Simulation summary

BiIn2LaTe2S2 (space group P2/m, #10) by r²SCAN -> average distance from Te to its 6 nearest neighbors 3.202 Å, average distance from S to its 6 nearest neighbors 3.228 Å
SnPbSeTe (space group C2/m, #12) by r²SCAN -> average distance from Te to its 6 nearest neighbors 3.194 Å
Y6Si3TeS2 (space group C2/m, #12) by r²SCAN -> average distance from Te to its 6 nearest neighbors 2.989 Å, average distance from S to its 6 nearest neighbors 2.863 Å
ordered Sr0.5Ca0.5SnTeS (space group P2/m, #10) by r²SCAN -> average distance from Te to its 6 nearest neighbors 3.116 Å, average distance from S to its 6 nearest neighbors 3.116 Å
Zn4TeSeCl4 (space group C2/m, #12) by r2SCAN+D3(BJ) -> average distance from Te to its 6 nearest neighbors 2.790 Å
Ca6SeTe5 (space group C2/m) by HSE -> average distance from Te to its 6 nearest neighbors 3.175 Å
SbTe2Se3 (space group Pm, #6) by r²SCAN -> average distance from Te to its 6 nearest neighbors 3.058 Å, average distance from Se to its 6 nearest neighbors 3.164 Å
In3Sc2YTe4S2 (space group C2, #5) by r²SCAN -> average distance from Te to its 6 nearest neighbors 3.176 Å, average distance from S to its 6 nearest neighbors 3.028 Å
Sn6S3TeSe2 (space group Cm, #8) by GGA-PBEsol -> average distance from Te to its 6 nearest neighbors 3.078 Å, average distance from Se to its 6 nearest neighbors 2.985 Å
ordered BaYAgS2Te0.5Se0.5 (space group Amm2, #38) by r²SCAN -> average distance from Te to its 6 nearest neighbors 3.074 Å
ordered Sn0.4Ge0.6Se0.4Te0.2S0.4 (space group Cm, #8) by GGA-PBEsol -> average distance from Te to its 6 nearest neighbors 2.976 Å, average distance from S to its 6 nearest neighbors 2.851 Å
Sn2CdPbTe3Se (space group Pmmm, #47) by r²SCAN -> average distance from Te to its 6 nearest neighbors 3.157 Å